According to SevenNet-l3i5 (machine-learned potential), In$_5$P$_2$Sb$_3$(010) (space group Immm, no. 71) (8.7 Å thick layer) has a surface energy of 0.3 J/m². According to PBEsol, IrAuSn$_4$(101) (space group P4/mmm, no. 123) (7.5 Å thick layer) has a surface energy of 0.6 J/m². According to PBEsol, YSeF(10$\bar{1}$0) (space group P6$_3$/mmc, no. 194) (10.5 Å thick layer) has a surface energy of 0.9 J/m². According to HSE06, the (101) surface of Ag9Cu (space group P4/m) (10.1 Å film) (remark: doubtful: it includes the strain energy of another functional's geometry) has a surface energy of 1.0 J/m².